First-principles data

- monoclinic BaAuBiS₃ (No. 11): PBEsol heat of formation -0.9 eV/atom
- hexagonal MnFe₃ (No. 194): r2SCAN+SOC calculated band gap Eg 0.0 eV
- Ag5Cu (P4/mmm): MACE-MPA-0 (machine-learned potential) shear modulus (VRH average) 27.61 GPa, VRH Young's modulus 74.90 GPa, elastic stiffness c11 130.2 GPa, elastic stiffness c12 51.15 GPa, elastic stiffness c13 79.62 GPa, elastic stiffness c33 101.8 GPa
- orthorhombic GaAl₅As₆ (No. 25), ε_biax = +2.4% in the (001) plane: GFN1-xTB (tight binding) strain energy 5.671 meV/atom, mean in-plane normal stress in the tension-positive convention 1.657 GPa